Calculated properties

## Ru2NiCuLa2Ge4 in C222, no. 21
r2SCAN results
DOS within ~0.4 eV of EF: 0.666 states/eV per atom
G_VRH: 51.50 GPa
Hill-averaged Young's modulus: 133.9 GPa
formation energy referenced to the I-4m2 phases of LaNiRuGe2 and LaCuRuGe2: 0.501 meV atom⁻¹
ν (Hill average): 0.300
vL (polycrystal): 4.720 km/s

## TiW2NbSe8 in P-6m2, Sb substituting for W, 1 in 8
rVV10 results
DOS within ~0.4 eV of EF: 0.472 states/eV per atom

## ordered W0.2Mo0.8Rh in P4/mmm, no. 123, point defect Pd_{Rh} (site 3 of 3), 10% Pd
PBEsol results
DOS within ~0.4 eV of EF: 0.652 states/eV per atom

## TaTi7C4 in R3m, no. 160, point defect N_{i}^0, 24-atom cell
r2SCAN results
DOS within ~0.4 eV of EF: 0.470 states/eV per atom

## Pt3TaSe8 in P-3m1, no. 164, point defect V_{Se}^0 (site 4 of 4), 36-atom cell
rVV10 results
remark: doubtful: the cells may differ in a second way, such as a distortion that only some of them made, so their differences needn't come from the stated change
DOS within ~0.4 eV of EF: 0.307 states/eV per atom

## Ti5P3 in P63/mcm, no. 193, point defect H_{i}^0, 32-atom cell
WC results
DOS within ~0.4 eV of EF: 0.857 states/eV per atom

## L12 Ni3Cr
OFR2 results
DOS within ~0.4 eV of EF: 1.213 states/eV per atom
electron spin polarization in an energy window around EF: 58.28 %
maximum local spin moment: 2.329 Bohr magnetons

## Bi5Sn2Ba4 in P-1, no. 2, point defect O_{i}^0, 33-atom cell
HSE06 results
DOS within ~0.4 eV of EF: 0.382 states/eV per atom

## Zn14AgHf in Amm2, no. 38
HSE06 results
DOS within ~0.4 eV of EF: 0.248 states/eV per atom

## Cr4V3 in R3m, no. 160, point defect Ti_{V} (site 1 of 3), 1 in 12
r2SCAN results
DOS within ~0.4 eV of EF: 0.891 states/eV per atom

## Sn2CdTe3 in I4/mmm, no. 139
rev-vdW-DF2 results
DOS within ~0.4 eV of EF: 0.231 states/eV per atom

## Zn5Ag2Ir in C2/m, no. 12, point defect Pt_{Ir}, 1 in 4
r2SCAN results
DOS within ~0.4 eV of EF: 0.275 states/eV per atom

## Al4CuCo3 in P4/mmm, no. 123, point defect Cu_{Al}^0 (8-fold site), 32-atom cell
r2SCAN results
DOS within ~0.4 eV of EF: 0.375 states/eV per atom

## ZnPd4Y2Si3 in P-4m2, no. 115, point defect V_{Si}^0 (5-fold site), 30-atom cell
PBEsol results
DOS within ~0.4 eV of EF: 0.526 states/eV per atom

## BaCa2Zn2Ga2 in R-3m, neutral Ga vacancy, 28-atom cell
EV93 results
remark: doubtful: the average over energy may be far from the value at the Fermi level itself, and can even change the other way
DOS within ~0.4 eV of EF: 0.501 states/eV per atom

## Cr3Se4 in P-1, neutral Se vacancy (4-fold site), 28-atom cell
r2SCAN results
DOS within ~0.4 eV of EF: 0.335 states/eV per atom
net magnetic moment of the simulation cell (spin only): 0.054 Bohr magnetons
maximum local spin moment: 3.258 Bohr magnetons

## RbAmCO5 in P63/mmc, Zr substituting for Am, 16.7% Zr
r2SCAN results
remark: doubtful
DOS within ~0.4 eV of EF: 0.203 states/eV per atom
electron spin polarization in an energy window around EF: 97.65 %

## RhSc3 in Pnma, no. 62
HSE06 results
DOS within ~0.4 eV of EF: 0.669 states/eV per atom

## Ti5Ta3C4 in Cm, Si substituting for C (next to 2 Ta and 4 Ti), 1 in 8
HSE06 results
DOS within ~0.4 eV of EF: 0.444 states/eV per atom

## WRbCl6 in R-3m, no. 166, vanadium substituting for tungsten, 1 in 4
r2SCAN results
remark: doubtful: the cells may be in different spin or electronic states, so their differences needn't come from the stated change
DOS within ~0.4 eV of EF: 0.279 states/eV per atom

## Ag3Sc2 in I4/mmm, no. 139
r²SCAN+SOC results
DOS within ~0.4 eV of EF: 0.630 states/eV per atom

## Al5RhY in P4/mmm, no. 123, point defect V_{Rh}^0, 56-atom cell
r2SCAN results
remark: doubtful
DOS within ~0.4 eV of EF: 0.248 states/eV per atom

## InRh4Se8 in F-43m, no. 216
r²SCAN+SOC results
DOS within ~0.4 eV of EF: 0.495 states/eV per atom

## BaPd2Au4 in I4/mmm, neutral Ba vacancy, 28-atom cell
r2SCAN results
remark: doubtful
DOS within ~0.4 eV of EF: 0.456 states/eV per atom

## Hf13Re2Te10 in C2/m, middle pair
LDA results
DOS within ~0.4 eV of EF: 0.478 states/eV per atom

## ordered Zr0.125Ti0.875N in Cmmm, no. 65, point defect V_{N}^0 (site 2 of 3), 32-atom cell
N12 results
DOS within ~0.4 eV of EF: 0.452 states/eV per atom

## Al3NiRhIrZr3 in P3, no. 143, point defect V_{Al}^0, 27-atom cell
HSE06 results
DOS within ~0.4 eV of EF: 0.439 states/eV per atom

## RuMoNb2 in P4/mmm, no. 123, point defect V_{Ru}^0, 32-atom cell
HSEsol results
DOS within ~0.4 eV of EF: 0.345 states/eV per atom

## Pt9Pd2Sb in P4/mmm, Ag substituting for Pd, 1 in 8
r2SCAN results
DOS within ~0.4 eV of EF: 1.108 states/eV per atom

## HfTiMoSi6 in P2, neutral Hf-on-Mo antisite, 36-atom cell
r²SCAN+SOC results
DOS within ~0.4 eV of EF: 0.271 states/eV per atom

## Pd5Al3 in Pbam, Au substituting for Pd (next to 5 Al and 7 Pd), 1 in 20
r²SCAN+SOC results
DOS within ~0.4 eV of EF: 0.332 states/eV per atom

## Al3CuCo2 in P4/mmm, no. 123
mBEEF results
remark: doubtful: the average over energy may be far from the value at the Fermi level itself, and can even change the other way
DOS within ~0.4 eV of EF: 0.367 states/eV per atom